First-principles data

| formula | space group | system | theory | remark | result |
|---|---|---|---|---|---|
| InAl2NAs2 | P1 | - | HSE | - | near-Fermi-level density of states (DOS, window half-width ≈ 0.4 eV) 0.038 states/eV per atom |
| hexagonal Laves phase NbCr2 | - | - | MS0 | - | near-Fermi-level density of states (DOS, window half-width ≈ 0.4 eV) 0.987 states/eV per atom |
| La2Pt4AlSi3 | C222 | lead at the silicon position (Pb_Si) (4-fold site), 1/9 substitution | r2SCAN+rVV10 | - | near-Fermi-level density of states (DOS, window half-width ≈ 0.4 eV) 0.483 states/eV per atom |
| HfZr4MoN6 | Pm | - | HSE | - | near-Fermi-level density of states (DOS, window half-width ≈ 0.4 eV) 0.311 states/eV per atom |
| Ru2In3Pb | Fmmm | - | GGA-PBEsol | - | near-Fermi-level density of states (DOS, window half-width ≈ 0.4 eV) 0.579 states/eV per atom; modulus of rigidity (Hill average) 54.67 GPa; VRH-averaged elastic modulus E 140.4 GPa; ω_max(Γ) of the simulation cell 235.7 cm⁻¹; Hill-averaged Poisson ratio 0.284; aggregate compressional wave velocity V_P 4.297 km/s |
| Pt2Sn3 | P63/mmc | Lu substituting for Sn (10-fold site), 16.7% Lu | HSE | - | near-Fermi-level density of states (DOS, window half-width ≈ 0.4 eV) 0.230 states/eV per atom |
| PdAu3Cu2In3 | P-62m | neutral copper interstitial (Cu_i), supercell size: 27 atoms | N12 | - | near-Fermi-level density of states (DOS, window half-width ≈ 0.4 eV) 0.326 states/eV per atom |
| Hf3TiZn | Cmcm | - | r²SCAN | - | near-Fermi-level density of states (DOS, window half-width ≈ 0.4 eV) 1.010 states/eV per atom; ΔH_mix relative to Ti4Zn (I4/mmm) and Hf4Zn (I4/mmm) 20.02 meV atom⁻¹ |
| Mg6InGa5 | C2/m | neutral Mg vacancy (next to 6 Ga, 2 In and 4 Mg), 24-atom cell | r²SCAN | - | near-Fermi-level density of states (DOS, window half-width ≈ 0.4 eV) 0.352 states/eV per atom |
| Nb3V4Sn2 | P-3m1 | neutral tin antisite on the niobium site (Sn_Nb) (next to 6 Sn and 8 V), supercell size: 36 atoms | HISS | doubtful: a missing or small moment may come from starting with too little spin, or none | near-Fermi-level density of states (DOS, window half-width ≈ 0.4 eV) 0.586 states/eV per atom |
| TaNi9Sb2 | P4/mmm | Ti substituting for Ta, 1 in 4 | r2SCAN+SOC | - | near-Fermi-level density of states (DOS, window half-width ≈ 0.4 eV) 0.627 states/eV per atom |
| Sr2IrGa2 | C2/m | neutral gallium-site vacancy (V_Ga) (9-fold site), supercell size: 30 atoms | HSE12s | - | near-Fermi-level density of states (DOS, window half-width ≈ 0.4 eV) 0.566 states/eV per atom |